Calculated properties

Crystal; Case; Theory; Remark; Net W growth per cycle (200 °C) [atoms/nm²]; Net W growth per cycle (300 °C) [atoms/nm²]; Net W growth per cycle (400 °C) [atoms/nm²]
thermal-mode ALD W on W(110) (precursor: W(C6H6)2, co-reactant: H2); doses: 10 Pa for 2 s then 100 Pa for 10 s, with 5 s purges; a mean-field microkinetic model on r2SCAN+rVV10//rev-vdW-DF2 (worse than guessing on published processes); "this model missed its lab check; the model has no sink for the precursor's carbon, so any that stays limits growth; no growth of W, with solid WC favoured; that may be false, as this functional puts deposition too far uphill"; 0.00; 0.00; 0.00